{"formula": "SnSiO4", "sg": "I41md", "xc": "PET-OMAD-S (machine-learned potential)", "remark": "doubtful: the cell and its end members may not have kept one structure", "alloy formation enthalpy from the P42/mnm parent compounds SnO2 and SiO2 [meV/atom]": 125}